When adsorbed SiH<sub>2</sub>F on Si-terminated NiSi<sub>2</sub>(111) is calculated with RPBE//rev-vdW-DF2 (remark: the same calculation in rev-vdW-DF2 missed its lab check), the formation energy (against HF(g), SiH4(g) and H2(g)) is -1.25 eV.
We ran HSE06 on O-vacancy defect near the interface of an amorphous Al<sub>2</sub>O<sub>3</sub> film on amorphous In<sub>3</sub>GaZn<sub>2</sub>O<sub>8</sub> (6.8 Å into the amorphous In3GaZn2O8 from interface 1, at a site bonded to 1 Ga + 1 In + 2 Zn, Fermi level at the VBM of amorphous In3GaZn2O8, against O2 molecules) (remark: one site in one model; includes a wider rearrangement of the stack; not converged with the cell's size; not checked against measurements) and found that its formation energy (charge +1) is 0.97 eV and its formation energy (charge 0) is 3.05 eV.
We ran ωB97M-V//ωB97X-D3(BJ) on gaseous Ga(OH)2 (name: dihydroxogallium) and found that its Ga 4s share of the extra electron's orbital in the relaxed anion is 46 %, its O 2p share of the extra electron's orbital in the relaxed anion is 25 %, its Ga 4p share of the extra electron's orbital in the relaxed anion is 19 %, its share of the extra electron's orbital in the relaxed anion that lies outside the free atoms' occupied shells is 7 % and its root-mean-square radius of the extra electron's orbital in the relaxed anion is 1.9 Å.
We ran CCSD(T)//ωB97X-D3(BJ) on the gas-phase dissociative electron attachment e⁻ + ZrMe4 → ZrMe3 + CH3⁻ (remark: not checked against measurements) and found that its thermochemical threshold energy at 0 K is 3.16 eV.
When the reaction O-Hf(C5H5)(NMe2)2* + H2O → O-Hf(C5H5)(NMe2)(OH)* + HNMe2 (co-reactant's ligand exchange; following O-H* + HfCp(NMe2)3 → O-Hf(C5H5)(NMe2)2* + HNMe2; the grafted Hf is bonded to one O of the surface) on a-Ta<sub>2</sub>O<sub>5</sub> surface, OH coverage 4.7 nm⁻² (1.27 nm² cell) is calculated with r²SCAN+rVV10 (remark: one patch of a glass that a learned potential made), the Hf-O distance at the transition state (a bond that the reaction forms) is 2.41 Å, the H-O distance at the transition state (a bond that the reaction forms) is 1.62 Å, the H-N distance at the transition state (a bond that the reaction forms) is 1.40 Å, the O-H distance at the transition state (a bond that the reaction breaks, shorter of two) is 1.01 Å, the O-H distance at the transition state (a bond that the reaction breaks, longer of two) is 1.14 Å and the Hf-N distance at the transition state (a bond that the reaction breaks) is 2.18 Å.
We ran rev-vdW-DF2//r²SCAN+rVV10 on CO adsorbed on 4H-SiC(0001), with one H on each top Si atom (coverage 1.02 per nm², intact) (remark: not checked against measurements) and found that its adsorption energy (negative if bound) is -0.08 eV.
When the reaction 1/2 Cl2(g) → Cl(surface) on (110) face of Mo carrying half a monolayer of O adatoms in threefold hollows with 2×1 periodicity, following adsorptive uptake of 3.6 Cl per nm² (1.12 nm² cell) is calculated with rev-vdW-DF2//r²SCAN+rVV10 (remark: r2SCAN+rVV10 missed its lab check; a rebuilt layer, which a real surface needn't reach), the mean reaction energy (from zero up to this coverage) is -2.43 eV.
When the reaction Ru(tmm)(CO)3 → Ru(tmm)(CO)2* + CO (Ru(tmm)(CO)3 = tricarbonyl(trimethylenemethane)ruthenium) at a full inhibitor layer of butylphosphonic acid (bound by BuPO3H2 + OH* → PC4H10O3* + H2O; 5.4 per nm²), less one molecule per cell, on amorphous Al2O3 with 7.2 OH per nm² (1.11 nm² cell) is calculated with HSE06-D3(BJ)//r²SCAN+rVV10 (remark: not checked against measurements; a structure isn't fully relaxed; from a constrained structure, not a true saddle; one patch of a glass that a learned potential made; other bonds change too; the reference layer relaxed to a lower form; the slab has a lower form), the transition-state energy (relative to the separated reactants) is 5.96 eV, the activation barrier (from the adsorbed state) is 6.54 eV and the shift of the transition-state energy by the inhibitor (inhibited less uninhibited surface, each at its best site) is 5.21 eV.
We ran r²SCAN with semicore states on an O atom (bonded to 3 In and 1 Zn at 2.09 to 2.22 Å) in amorphous mixed oxide of indium, gallium and zinc in the atomic proportions 3:2:1 (defect-free, quenched sample 1) (remark: such values missed their lab check; a learned potential made the glass) and found that its quadrupole coupling C_Q of ¹⁷O is 3.63 MHz.
When the reaction SiCl4(g) + H* → SiCl3* + HCl(g) (exchange with a surface group; the two bonds swap partners) at a surface Ge atom on Ge(111):H (1.25 nm² cell) is calculated with RPBE//r²SCAN+rVV10 (remark: not checked against measurements), the adsorption energy before reaction (negative if bound) is 0.16 eV, the reaction energy (from the separated reactants to the separated products) is 0.78 eV, the reaction energy (from the separated reactants to the adsorbed products, before desorption) is 0.84 eV and the desorption energy of the gaseous product is -0.06 eV.
When the gas-phase dissociative ionization e⁻ + SiCl2(NCMe) → SiCl2⁺ + MeCN + 2 e⁻ (NCMe: acetonitrile) is calculated with ωB97M-V//ωB97X-D3(BJ) (remark: not checked against measurements), the thermochemical threshold energy at 0 K is 10.03 eV.
When CH<sub>3</sub>O on ethylbenzene-modified Ru(0001) (1.3 ethylbenzene molecules nm⁻²) (1.59 nm² cell, PhEt: ethylbenzene) is calculated with rev-vdW-DF2 (remark: this method missed its lab check on clean surfaces; the clean surface's cell may differ in width), the change in adsorption energy from the clean surface (positive if weaker) is 0.16 eV.
We ran r²SCAN + transition-state theory with r²SCAN vibrations on tetragonal VAl<sub>3</sub> in I4/mmm (0.2 at.% excess V, D022 structure) (remark: this method missed its lab check on diffusion in compounds; a lower path may exist) and found that its Arrhenius activation energy at 300 °C of the net-transport (not tracer) diffusivity of Al (along c) is 2.85 eV, its log10 of the net-transport (not tracer) diffusivity of Al in cm²/s at 100 °C (along c) is -39.9, its log10 of the net-transport (not tracer) diffusivity of Al in cm²/s at 300 °C (along c) is -26.6, its log10 of the net-transport (not tracer) diffusivity of Al in cm²/s at 400 °C (along c) is -22.9, its prefactor of the net-transport (not tracer) diffusivity of Al (along c) is 0.03 cm²/s and its activation volume of the net-transport (not tracer) diffusivity of Al (along c) is 1.02 atomic volumes.
When the gas-phase reaction Hacac → CH3C(O)CHCCH2 + H2O (Hacac: acetylacetone (enol)) is calculated with RPBE//PBE0-D3(BJ) (remark: the same calculation in ωB97M-V missed its lab check on main-group barriers), the activation enthalpy at 298 K (one step) is 348.5 kJ/mol.
When the aqueous cleavage of the Si-O bond of SiF2-O in the ring SiF2O(SiH2O)3 (a cluster model of SiO2) by HF2⁻ (3 further explicit waters, etchant at 1 mol/L, associative path) is calculated with ωB97M-V/SMD//B3LYP-D4 (remark: this method missed its lab check), the electronic energy of the third intermediate relative to the separated reactants (adduct) is -100.0 kJ/mol, the electronic energy of the fourth transition state relative to the separated reactants (Si-O breaks) is -79.2 kJ/mol and the electronic energy of the product complex relative to the separated reactants is -93.7 kJ/mol.
When an N atom (in C4H13N2Si; bonded to 2 C and Si; accepting an H bond from O) of the adsorbed product of the step O-H* + SiH(NMe2)3 → O-SiH(NMe2)2* + HNMe2 on SiO<sub>2</sub>(101) (α-cristobalite, single SiOH: 4.9 nm⁻²) (coverage 0.61 per nm²) is calculated with r²SCAN on r²SCAN+rVV10 geometries (remark: the product may have lower forms), the Bader charge of N (ground state) is -1.51 e, the Bader charge of N (with the core hole, counting its charge) is -1.32 e and the adsorbate's gain of Bader electrons with the core hole (which overstates the charge transfer) is 0.13.
When the Br–Br pair (neutral atoms, isolated) (lowest electronic state found, relative to the separate atoms) is calculated with scalar-relativistic PBE0 (remark: not checked against measurements), the interaction energy (0.3 Å apart) is 7896.0 eV, the interaction energy (0.35 Å apart) is 5318.5 eV, the interaction energy (0.4 Å apart) is 3711.9 eV, the interaction energy (0.45 Å apart) is 2643.7 eV, the interaction energy (0.5 Å apart) is 1946.9 eV and the interaction energy (0.6 Å apart) is 1096.9 eV.
We ran ωB97M-V//r²SCAN+rVV10 on bis(2,4-dimethylpentadienyl)ruthenium adsorbed on hydroxylated monoclinic ZrO<sub>2</sub> (-111) surface with a bridging OH density of 4.5 nm⁻² (1.33 nm² cell) (remark: not checked against measurements) and found that its molecular adsorption energy (negative if bound) is -1.22 eV.
We ran r²SCAN + Boltzmann transport with a constant mean free path on LaNiP in P63/mmc (r2SCAN structure) (remark: this method missed its lab check; the bands' parts of the mean Hall coefficient nearly cancel, so unequal scattering could change even its sign; so anisotropic that a polycrystal's value can lie far from the mean) and found that its apparent carrier density from the size of the mean Hall coefficient at 295 K is 13.8 ×10²² cm⁻³ and its Hall mobility at 295 K per nm of mean free path is 0.169 cm²/(V s).
We ran ωB97M-V//ωB97X-D3(BJ) on the gas-phase protolysis Ga(CH3)3 + N2H4 → Ga(NH2NH)(CH3)2 + CH4 (remark: this method missed its lab check on activation energies) and found that its activation enthalpy at 298 K (from separated reactants, singlet path) is 63.1 kJ/mol.
We ran r²SCAN ΔSCF on r²SCAN+rVV10 geometries on a C atom (bonded to 3 H and Si; C-Si 1.89 Å) of intact adsorbed SiMe4 on clean Rh(111) (coverage 1.01 per nm²) (remark: not checked against measurements) and found that its core-level C 1s binding-energy shift (relative to C bonded to 3 H and Si in gaseous SiMe4, after adding the adsorbate-free surface's work function) is -1.30 eV, its initial-state part of the C 1s shift (relative to C bonded to 3 H and Si in gaseous SiMe4, after adding the adsorbate-free surface's work function) is 1.39 eV and its final-state (screening) part of the C 1s shift (relative to C bonded to 3 H and Si in gaseous SiMe4, after adding the adsorbate-free surface's work function) is -2.69 eV.
When a free-standing (101) film of 8 cation layers cut from polar orthorhombic (Pca21) Hf0.5Zr0.5O2 (polar axis c, Hf and Zr in alternate planes, with 2 × (OH⁻ added on the positive face and H⁺ added on the negative face) per 37 Å² cell) is calculated with r²SCAN+rVV10 (remark: not checked against measurements; it may have no barrier to the lower form; only metastable), the mean bond length in cation layer 1 (counted from the polarization's positive face) is 2.042 Å, the mean bond length in cation layer 2 (counted from the polarization's positive face) is 2.143 Å, the mean bond length in cation layer 3 (counted from the polarization's positive face) is 2.169 Å, the mean bond length in cation layer 4 (counted from the polarization's positive face) is 2.156 Å, the mean bond length in cation layer 5 (counted from the polarization's positive face) is 2.141 Å and the mean bond length in cation layer 6 (counted from the polarization's positive face) is 2.158 Å.
We ran ωB97X-D3(BJ) on the entrance-channel complex of the gas-phase AlH(CH<sub>3</sub>)<sub>2</sub> + Si<sub>2</sub>Cl<sub>6</sub> → Al(SiCl<sub>3</sub>)(CH<sub>3</sub>)<sub>2</sub> + SiHCl<sub>3</sub> silylation (singlet) and found that its Si-H distance (bond that the reaction forms) is 2.50 Å and its Si-H Mayer bond order (bond that the reaction forms) is 0.07.
We ran ωB97X-D3(BJ) on gaseous SiCl2Br2 (name: dibromodichlorosilane) and found that its Si-Cl distance (center to ligand) is 2.020 Å, its Si-Br distance (center to ligand) is 2.179 Å, its Br-Si-Br angle is 110 degrees, its smallest Br-Si-Cl angle is 109 degrees, its largest Br-Si-Cl angle is 110 degrees and its Cl-Si-Cl angle is 109 degrees.